First-principles data

* orthorhombic Si₂Zr (Cmcm), vacancy–nitrogen complex (V_Si–Nᵢ), vacancy on the 4c Si site whose nearest neighbor is Si at 2.39 Å, in a hole beside the vacant site: DFT (PBEsol) (remark: not checked against measurements) formation energy relative to that of off-center N on Si's site, at the 4c Si site whose nearest neighbor is Si at 2.39 Å -0.09 eV, formation energy relative to that of N's most stable site (extreme Zr-rich limit, where a native defect costs no energy) 0.00 eV, formation energy relative to that of N's most stable site (extreme Si-rich limit, where a native defect costs no energy) 2.37 eV, formation energy relative to that of N's most stable site (chemical potentials midway between their two extremes) 0.13 eV